First-principles data

Compound & Space group & Case & Functional & Result \\
\hline
intermetallic V2MoMn & P4/mmm, tetragonal & neutral molybdenum on the manganese site, 32-atom host supercell & HSE06 & average DOS within approximately ±0.4 eV of the Fermi level 0.474 states/eV per atom \\
intermetallic MnFe2Ni2 & R-3m, rhombohedral & gallium-on-iron substitution, 1 of 14 replaced & PBEsol & average DOS within approximately ±0.4 eV of the Fermi level 1.366 states/eV per atom; degree of spin polarisation around EF 0.09 %; net spin magnetisation per cell 49.12 μB; maximum local spin moment 2.368 μB \\